crystal & symmetry & case & method & theoretical band gap [eV] \\
\hline
spinel ZnGa2O4 & Fd-3m & +1.5% biaxial strain in the (001) plane & GGA-PBEsol & 2.38 \\